Simulation summary

When SrNi₂Si₂N (#139) is calculated with DFT-r2SCAN, the ΔHf is -0.82 eV/atom.

When Rb₂Zn₃F₈ (#12) is calculated with r2SCAN+rVV10, the ΔHf is -2.74 eV/atom.

When Ag₈Ta₃Nb₄AsO₂₄ (#139) is calculated with DFT-HSE06, the ΔHf is -1.81 eV/atom.

When Li₁₅Nb₁₆O₄₈ (#146) is calculated with DFT-r2SCAN, the ΔHf is -2.76 eV/atom.

When Ag₂InGaTe₄ (#82) is calculated with r2SCANh, the ΔHf is -0.40 eV/atom.

When Ba₃Sc₂O₇ (#139) is calculated with DFT-r2SCAN, the ΔHf is -3.02 eV/atom.

We ran DFT-r2SCAN on ZnInAsTe (#160) and found that its ΔHf is -0.47 eV/atom.

When Y₅AsS₄ (#71) is calculated with DFT-r2SCAN, the ΔHf is -2.19 eV/atom.